r2SCAN+rVV10 run on amorphous HfO2 surface with 6.7 F atoms per nm², bis(ethylcyclopentadienyl)ruthenium adsorbed, supercell area of 1.19 nm² (remark: crowded by its periodic images; one patch of a glass that a learned potential made; the slab has a lower form) finished: shortest adsorbate–surface C–Hf distance (C of the adsorbate, Hf of the surface) = 2.87 angstrom, Q_Bader(adsorbate) = 0.07 e
RPBE//r2SCAN+rVV10 run on bare TiN(100) slab, reaction SiMe2(C2H4CF3)(NMe2) → SiMe2(C2H4CF3)* + NMe2* (SiMe2(C2H4CF3)(NMe2) = (dimethylamino)dimethyl(3,3,3-trifluoropropyl)silane), supercell area of 1.16 nm² (remark: r2SCAN+rVV10 missed its lab check on barriers) finished: Ea from the adsorbed state = 1.60 eV, transition-state level, with the zero of energy at the separated reactants = 2.49 eV
rev-vdW-DF2//r2SCAN+rVV10 run on bare W(110), H2O adsorbed on a full inhibitor layer of octylphosphonic acid (bound by OctPO3H2 → PC8H18O3* + ½ H2; 5.4 per nm²), 1.48 nm² cell (remark: r2SCAN+rVV10 missed its lab check on layers' densities and losses) finished: molecular adsorption energy, E(surface + molecule) − E(surface) − E(molecule) = -0.44 eV
transition-state theory on ωB97M-V//r2SCAN+rVV10 run on SiOCH model surface of methylated a-SiO2 (2.8 Si-CH3/nm², 1.4 OH/nm²), reaction O-H* + Ir(MeCp)(chd) → O-Ir(MeCp)(chd·H)* (Ir(MeCp)(chd) = (1,3-cyclohexadiene)(methylcyclopentadienyl)iridium) at a full inhibitor layer of (dimethylamino)trimethylsilane (bound by SiMe3(NMe2) + H* → SiC3H9* + C2H7N; 0.7 per nm²), 1.45 nm² surface unit cell, gas-phase pressure of 10 Pa (remark: not checked against measurements; one patch of a glass that a learned potential made; the slab may have a lower form; with estimated vibrations) finished: decadic logarithm of the rate coefficient in s⁻¹ for reaction out of the adsorbed state at 250 °C = -7.3
transition-state theory on rev-vdW-DF2//r2SCAN+rVV10 run on bare Cu(111), reaction [C6H6N]* + Ru(acac)2(CO)2 → acac* + [C6H6N]Ru(acac)(CO)2 (Ru(acac)2(CO)2 = bis(acetylacetonato)dicarbonylruthenium) at a full inhibitor layer of aniline (bound by aniline → C6H6N* + ½ H2; 5.4 per nm²), 1.48 nm² cell, gas at 10 Pa (remark: not checked against measurements; a surface atom is drawn up, over an unknown barrier; from a constrained structure, not a true saddle; with estimated vibrations) finished: Arrhenius activation energy of the surface reaction starting from the adsorbed state at 250 °C = 2.96 eV, decadic logarithm of the rate coefficient in s⁻¹ for reaction out of the adsorbed state at 250 °C = -15.7, log10 of the probability of reaction per gas-surface collision at 250 °C = -31.0